Simulation summary

When orthorhombic WRuAl2 (Ama2) is calculated with PBEsol (remark: without LO-TO splitting), the highest Γ-point phonon frequency is 402 cm^-1.
When La4SeS3At4 (Cm) is calculated with r2SCAN+D3(BJ), the formation enthalpy is -2.24 eV/atom.
When tetragonal BaAu2Zn2 (I4/mmm) is calculated with HSE12s, the bulk modulus B0 is 56 GPa.
We ran SCAN+rVV10 on tetragonal BeAg2PbSe4 (I-4) and found that its formation enthalpy is -0.31 eV/atom.
When Pd2AuAl (P4/mmm) is calculated with r²SCAN, the formation enthalpy is -0.64 eV/atom.
When orthorhombic Au2CuAl (Cmmm) is calculated with PET-OMat-S (machine-learned potential) (remark: without LO-TO splitting), the highest Γ-point phonon frequency is 210 cm^-1.
We ran PBEsol on monoclinic GeSi2 (P2/m) and found that its atomic volume is 20.9 Å³/atom.
We ran PBEsol on rhombohedral Ga5N4Sb (R3m) (remark: without LO-TO splitting) and found that its highest Γ-point phonon frequency is 689 cm^-1.